DFT results

| Compound | System | Functional | Remark | Transition level above valence band of amorphous InGaZnO4 (+2/+1) [eV] |
|---|---|---|---|---|
| N substituting for O near the a-SiO2/a-InGaZnO4 interface | at a depth of 5.5 Å in amorphous SiO2 from interface 1, 2-fold coordinated by Si | TASK | one site in one model; a metastable level in HSE06; not converged with the cell's size; the same calculation in HSE06 missed its lab check | 0.49 |